{"compound": "a shorted capacitor of polar (Pca21) ZrO2 (001) between WSi2(110) electrodes", "system": "8 cation planes thick, tetragonal WSi2 strained to fit the film, abrupt single-domain model, polarization counted from cubic fluorite", "method": "TASK on r2SCAN+rVV10 geometries", "remark": "not checked against measurements; the electrode is strained by up to 7.2%", "out-of-plane electric field Ez inside the film (negative if antiparallel to P) [MV/cm]": 4.5}
{"compound": "clean W(110)", "system": "HfCl4 adsorbed, in-plane cell area 1.13 nm²", "method": "r2SCAN+rVV10", "ΔE_ads for the molecularly adsorbed state (negative = stable) [eV]": -3.09}
{"compound": "amorphous In-Ga-Zn oxide (In:Ga:Zn = 3:1:1)", "system": "O atom (bonded to 2 In, 1 Ga and 1 Zn; 2.59 Å from the defect) at an O vacancy holding one H (charge -1; as H on metal; the missing O was bonded to 3 In and 1 Ga; nearest metals Ga at 1.7 Å, In at 2.4 Å, In at 2.6 Å, In at 2.9 Å and In at 3.4 Å)", "method": "r²SCAN", "remark": "such values missed their lab check; a learned potential made the glass; it may ionize in a larger cell; metals trap two of the electrons, and in HSE06 such forms are almost never as stable as charge +1; includes a lasting rearrangement of the glass", "¹⁷O QCC (C_Q) [MHz]": 2.16, "quadrupolar asymmetry parameter ηQ": 0.44}
{"compound": "β-Si3N4", "space_group": "#176", "system": "vanadium substituting for Si, total magnetic moment 1 μB for q = 0 and 2 μB for q = -1", "method": "r²SCAN", "remark": "from an extrapolated curve; such barriers missed their lab check, and real ones can be far lower", "classical hole capture barrier at charge -1 from the configuration coordinate diagram [eV]": 1.05}
{"compound": "gas-phase reaction Ge(Me-amd)2 → Ge(Me-amd) + Me-amd", "system": "Me-amd: N,N'-dimethylacetamidinato", "method": "PBE0-D3(BJ)", "smallest Ge-N interatomic distance to the leaving ligand in the reactant [Å]": 1.983, "longest Ge–N distance to the leaving group in the reactant [Å]": 2.244, "summed Wiberg-Mayer bond order to the departing ligand": 1.03, "Bader charge of the leaving ligand in the reactant [e]": -0.59, "electronic dissociation energy to frozen fragments [kJ mol⁻¹]": 346}
{"compound": "CHCHCCHCH/Ni(111) adsorption system", "method": "rev-vdW-DF2", "remark": "this method missed its lab check", "E_form using CH4 gas and H2 gas as references [eV]": 5.02}
{"compound": "C at the asymmetric 22° grain boundary (10 -9 -1 7)/(5 -11 6 7) in hcp Ru", "system": "lowest arrangement found, 1.69 solute atoms per nm²", "method": "PBEsol", "remark": "not checked against measurements; the solute changed the boundary's structure", "per-solute average segregation energy vs. the ground-state site in bulk Ru, negative if bound [eV]": -1.78}
{"compound": "an SnS-type monolayer of GeSe", "system": "in a form with no polar shift, on its own relaxed lattice", "method": "r2SCAN+rVV10", "remark": "not checked against measurements; the gap closes away from the polar form, so it's sensitive to the k-mesh", "energy referenced to the polar state [meV per 4-atom cell]": 137.01}
{"compound": "O adlayer on the Cu(111) surface", "system": "slab cell with a surface area of 0.9 nm²", "method": "optB88-vdW//rev-vdW-DF2", "adsorbate formation energy averaged over the layer, 1.1 nm⁻², with the chemical potential set by O2(g) [eV]": -1.78, "adsorbate formation energy averaged over the layer, 4.4 nm⁻², with the chemical potential set by O2(g) [eV]": -1.79}
{"compound": "4H-SiC", "space_group": "P63mc", "system": "Mg on Si's site next to a vacancy of C, 4H polytype, charge -1, spin 1/2, on the hexagonal site of C and the quasi-cubic site of Si, about Cs symmetry, nucleus: Si with 3 C at 1.87 to 1.91 Å, 3.2 Å from the atom with the most spin, mean of 2 alike", "method": "PBEsol on HSE06 geometries", "remark": "the isotropic part lacks core polarization", "Si-29 contact hyperfine constant [MHz]": -61.5, "²⁹Si dipolar hyperfine coupling T (A∥ = a_iso + 2T) [MHz]": -8.87}
{"compound": "elementary step *MoO2F2 + *AlH3 → *AlH3F + *MoO2F on the Mo(110) surface", "method": "harmonic transition-state theory on optB88-vdW//rev-vdW-DF2", "remark": "the same calculation in rev-vdW-DF2 missed its lab check on barriers; a much lower path may exist; DFT didn't follow the whole path; a reactant or product has no intact minimum", "common logarithm of the rate constant of the forward reaction in s⁻¹ per site, at 200 °C and unit coverages": -0.6, "common logarithm of the rate constant of the forward reaction in s⁻¹ per site, at 300 °C and unit coverages": 1.6, "common logarithm of the rate constant of the forward reaction in s⁻¹ per site, at 400 °C and unit coverages": 3.2}
{"compound": "polar orthorhombic (Pca21) ZrO2 with Gd on 3.12% of the cation sites, Ga on 3.12% of the cation sites and compensating vacancies on 1.56% of the O sites", "system": "stress-free, one quasi-random Zr30GdGaO63 cell, single domain, axis 1 the long one and 3 along the polarization as counted from fluorite", "method": "PBEsol", "remark": "not checked against measurements", "C11 [GPa]": 330, "C22 [GPa]": 372, "C33 [GPa]": 367, "C23 [GPa]": 129, "C13 [GPa]": 109, "C12 [GPa]": 142}
{"compound": "an O vacancy near the interface of amorphous HfO2 on amorphous In2O3", "system": "2.4 Å into the amorphous In2O3 from interface 1, total charge +2, reaction: H in the O vacancy + H on a nearby anion → the vacancy + H2", "method": "HISS + transition-state theory with a kT/h prefactor", "remark": "one path at one site in one model; an end point may not be fully relaxed; may include a change elsewhere in the stack; the reactants have a lower arrangement; not checked against measurements", "log10(kf/s⁻¹) with zero-point energy correction at 125 °C": -4.9, "log10(kf/s⁻¹) with zero-point energy correction at 400 °C": 2.6}
{"compound": "amorphous In-Ga-Zn oxide (In:Ga:Zn = 10:1:1)", "system": "H atom (neighbours In at 1.89 Å (which has 5 O), In at 1.95 Å (4 O), In at 2.44 Å (5 O); nearest O at 2.43 and 2.54 Å) at interstitial H (charge -1; as H on metal; nearest metals In at 1.9 Å, In at 1.9 Å, In at 2.4 Å, Zn at 2.7 Å and In at 3.0 Å)", "method": "HSE06 on r2SCAN geometries", "remark": "such values missed their lab check, which had only other elements; a learned potential made the glass; usually not the lowest form at this charge", "²H quadrupole coupling constant C_Q [MHz]": 0.063, "quadrupolar asymmetry parameter ηQ": 0.24}
{"compound": "gas-phase reaction Mo2O2Cl6 → 2 MoOCl3", "method": "optB88-vdW//PBE0-D3(BJ)", "remark": "not checked against measurements; a ground state's spin is unsure", "heat of dissociation at 298 K [kJ mol⁻¹]": 92.6}
{"compound": "free-standing monolayer 2H-MoS2 with V replacing Mo beside a missing S atom", "method": "rev-vdW-DF2", "remark": "not checked against measurements", "formation energy when neutral (from bcc V, bcc Mo and α-S) [eV]": 2.90}
{"compound": "wurtzite AlN with La on 16.7% of the cation sites", "system": "(0001) film at -1% biaxial strain, one quasi-random Al40La8N48 cell", "method": "LDA", "remark": "the same calculation in r2SCAN+rVV10 missed its lab check", "ion-clamped dielectric constant perpendicular to c": 5.57, "ε∞ (E ∥ c)": 5.72}
{"compound": "the reaction SiI3N(C(CH3)(NCH3))(CH3)* → SiI2N(C(CH3)(NCH3))(CH3)* + I* on Si-terminated NiSi2(111)", "method": "RPBE//rev-vdW-DF2", "remark": "not checked against measurements; a lower, chelated state may have been missed", "energy of reaction with all species adsorbed separately [eV]": -1.24}
{"compound": "bare W(110) versus amorphous Si3N4 with 4.3 NH2 and 4.3 NH per nm²", "system": "initial uptake of methoxo(methyl)bis(methylcyclopentadienyl)hafnium after the inhibitor bis(dimethylamino)dimethylsilane (100 Pa; a full layer wherever it stays), gas-phase precursor at a pressure of 10 Pa", "method": "transition-state theory on r2SCAN+rVV10 (no better than guessing on published processes)", "remark": "this method missed its lab check on sticking probabilities; first steps on ideal surfaces, not a film's selectivity; one patch of a glass that a learned potential made; the slab has a lower form; this approach missed its lab check on selectivity; uptake on W(110) may be too high", "base-10 logarithm of the uptake rate on W(110) relative to Si3N4 at 150 °C": -3.7, "base-10 logarithm of the uptake rate on W(110) relative to Si3N4 at 250 °C": -2.9, "base-10 logarithm of the uptake rate on W(110) relative to Si3N4 at 350 °C": -2.3}
{"compound": "CH3O* → HCHO* + H* on the Si-terminated tetragonal WSi2(112) surface", "method": "RPBE//rev-vdW-DF2", "remark": "not checked against measurements", "energy of reaction with all species adsorbed separately [eV]": 0.43}
{"compound": "low-density amorphous structure of InGaZnO4 at 5.53 grams per cubic centimetre", "system": "Zn atom (neighbours O at 1.92, 1.96, 1.96 and 2.03 Å; nearest metal In at 2.91 Å), defect-free, melt-quenched sample 2", "method": "LAK ΔSCF on r2SCAN geometries", "remark": "not checked against measurements; a learned potential made the glass", "Zn 2p binding energy relative to the average for zinc in the defect-free film [eV]": -0.02}
{"compound": "amorphous Al2O3 with 7.2 OH groups/nm²", "system": "F atom (bonded to Al of the surface) of reacted HF (split into F (on Al) and H (on O)), surface coverage 0.90 nm⁻²", "method": "r2SCAN on r2SCAN+rVV10 geometries", "remark": "one small patch, and a learned potential made the glass; the surface is metastable, as it has a lower form; other products may be lower", "initial-state Bader charge of F (no core hole) [e]": -0.87, "Bader charge on core-ionised F, counting the hole's positive charge [e]": 0.00, "number of electrons gained by the adsorbate on core-hole formation from Bader analysis, which overestimates the charge transfer": 0.14}
{"compound": "Si cluster model SiH2(OH)-SiH2F undergoing Si-Si oxidation by aqueous peroxyacetic acid", "system": "stepwise oxidative pathway, 1 M etchant, 3 added explicit waters", "method": "ωB97M-V/SMD//B3LYP-D4", "remark": "this method missed its lab check; in ωB97M-V/SMD it lies below a neighboring minimum, so is no barrier from that side", "Gibbs energy of activation for TS1 measured from the separated reactants (Si-O formation and H transfer, 25 °C) [kJ mol⁻¹]": 24.9}
{"compound": "isolated neutral Se–Se diatomic system", "system": "head-on approach along the lowest potential curve found, at the stated c.m. energy", "method": "scalar-relativistic MP2", "remark": "not checked against measurements", "distance of closest approach at 1 eV [Å]": 1.712, "distance of closest approach at 3 eV [Å]": 1.654, "distance of closest approach at 10 eV [Å]": 1.521, "distance of closest approach at 30 eV [Å]": 1.329, "distance of closest approach at 100 eV [Å]": 1.064, "distance of closest approach at 300 eV [Å]": 0.823}